{"compound": "trigonal InGaNBi", "space_group": "P3m1, trigonal", "method": "HSE12s", "remark": "doubtful", "mean Fermi velocity [10⁵ m/s]": 10.28}
{"compound": "tetragonal AgPtSc2", "space_group": "P4/mmm, tetragonal", "method": "DFT-HSE06", "mean Fermi velocity [10⁵ m/s]": 7.163}
{"compound": "Sc2RuFe", "space_group": "P4/mmm", "method": "DFT-PBEsol", "remark": "doubtful", "mean Fermi velocity [10⁵ m/s]": 2.895}
{"compound": "tetragonal ZnLi3", "space_group": "P4/mmm, tetragonal", "method": "DFT (LDA)", "remark": "doubtful", "mean Fermi velocity [10⁵ m/s]": 6.066}
{"compound": "tetragonal LaMg", "space_group": "P4/nmm, tetragonal", "method": "mBEEF", "remark": "doubtful", "mean Fermi velocity [10⁵ m/s]": 4.037}
{"compound": "tetragonal molybdenum disilicide", "space_group": "P4/mmm, tetragonal", "method": "r2SCAN+SOC", "remark": "doubtful", "mean Fermi velocity [10⁵ m/s]": 6.530}
{"compound": "cubic ZnAu3", "space_group": "Pm-3m, cubic", "method": "DFT (LDA)", "remark": "doubtful", "mean Fermi velocity [10⁵ m/s]": 10.27}
{"compound": "cubic SnTi3", "space_group": "Pm-3m, cubic", "system": "+1% [111] uniaxial strain", "method": "vdW-DF-cx", "remark": "doubtful", "mean Fermi velocity [10⁵ m/s]": 1.881}
{"compound": "TaZn2Al", "space_group": "P4/mmm", "method": "DFT-PBEsol", "remark": "doubtful", "mean Fermi velocity [10⁵ m/s]": 7.133}
{"compound": "Mg2PdNi", "space_group": "P4/mmm", "method": "DFT (LDA)", "remark": "doubtful", "mean Fermi velocity [10⁵ m/s]": 6.587}
{"compound": "tetragonal YLa2Al", "space_group": "I-4m2, tetragonal", "method": "mBEEF", "mean Fermi velocity [10⁵ m/s]": 2.730}
{"compound": "ScAgZnAl", "space_group": "F-43m", "system": "+3% biaxial strain in the (001) plane, other dimensions held", "method": "DFT-PBEsol", "mean Fermi velocity [10⁵ m/s]": 7.583, "energy relative to the unstrained cell [meV/atom]": 17.93, "mean in-plane stress, positive in tension [GPa]": 5.403}
{"compound": "BaAu2", "space_group": "P6/mmm", "method": "DFT-HSE06", "remark": "doubtful", "mean Fermi velocity [10⁵ m/s]": 8.261}
{"compound": "Au2SbTe", "space_group": "P-6m2", "system": "on the lattice of Cu2SbTe", "method": "DFT-PBEsol", "remark": "doubtful", "mean Fermi velocity [10⁵ m/s]": 11.30}
{"compound": "hexagonal BiTiSe2", "space_group": "P-6m2, hexagonal", "method": "TM", "mean Fermi velocity [10⁵ m/s]": 4.652, "spin polarisation near the Fermi level [%]": 2.96, "largest spin moment on one atom [μB]": 0.485}
{"compound": "PtB", "space_group": "P4/nmm", "method": "DFT-r2SCAN", "remark": "doubtful: the k-mesh, or the interpolation on it, may be too coarse", "mean Fermi velocity [10⁵ m/s]": 4.729}
{"compound": "monoclinic Al2MoW", "space_group": "Pm, monoclinic", "system": "at the lattice parameters of WMoNi2", "method": "DFT (LDA)", "remark": "doubtful", "mean Fermi velocity [10⁵ m/s]": 5.256}
{"compound": "rhombohedral InSc2S", "space_group": "R3m, rhombohedral", "method": "DFT-HSE06", "remark": "doubtful", "mean Fermi velocity [10⁵ m/s]": 4.896}
{"compound": "tetragonal SnIn", "space_group": "P4/mmm, tetragonal", "method": "HSE12s", "remark": "doubtful", "mean Fermi velocity [10⁵ m/s]": 12.99}
{"compound": "AuInAg2", "space_group": "P4mm", "system": "on the lattice of AuInSn2", "method": "DFT-r2SCAN", "remark": "doubtful", "mean Fermi velocity [10⁵ m/s]": 8.222}
{"compound": "rhombohedral CuNiIrBa", "space_group": "R3m, rhombohedral", "system": "biaxial ε∥ = -0.8%, (0001) plane", "method": "HISS", "remark": "doubtful", "mean Fermi velocity [10⁵ m/s]": 6.602}
{"compound": "cubic MgCa3", "space_group": "Pm-3m, cubic", "method": "HISS", "remark": "doubtful", "mean Fermi velocity [10⁵ m/s]": 5.673}
{"compound": "tetragonal RhWV2", "space_group": "P4/mmm, tetragonal", "method": "rSCAN", "remark": "doubtful", "mean Fermi velocity [10⁵ m/s]": 2.454}
{"compound": "orthorhombic CoLuC2", "space_group": "Amm2, orthorhombic", "system": "[001], [010] shear strain component = +0.75%", "method": "r2SCAN+SOC", "remark": "doubtful", "mean Fermi velocity [10⁵ m/s]": 2.516}
{"compound": "HfSi", "space_group": "Cmcm", "method": "DFT (LDA)", "remark": "doubtful", "mean Fermi velocity [10⁵ m/s]": 5.377}
{"compound": "tetragonal InAgCa2", "space_group": "P4/mmm, tetragonal", "method": "LAK", "remark": "doubtful", "mean Fermi velocity [10⁵ m/s]": 5.509}
{"compound": "HfAgGe", "space_group": "P-6m2", "method": "rSCAN", "remark": "doubtful", "mean Fermi velocity [10⁵ m/s]": 3.045}
{"compound": "cubic IrTi", "space_group": "Pm-3m, cubic", "method": "DFT-PBEsol", "remark": "doubtful", "mean Fermi velocity [10⁵ m/s]": 2.996}
{"compound": "cubic Ga2IrRu", "space_group": "Fm-3m, cubic", "method": "LAK", "remark": "doubtful", "mean Fermi velocity [10⁵ m/s]": 9.329}
{"compound": "cubic GaCuHf2", "space_group": "Fm-3m, cubic", "method": "DFT-r2SCAN", "remark": "doubtful", "mean Fermi velocity [10⁵ m/s]": 3.147}
{"compound": "CrB-type zirconium monosilicide", "system": "(010) biaxial strain, ε∥ = +3%, ε⊥ = 0", "method": "DFT-r2SCAN", "remark": "doubtful", "mean Fermi velocity [10⁵ m/s]": 4.191}
{"compound": "TaNbNi2", "space_group": "P4/mmm", "method": "MS0", "remark": "doubtful", "mean Fermi velocity [10⁵ m/s]": 4.266}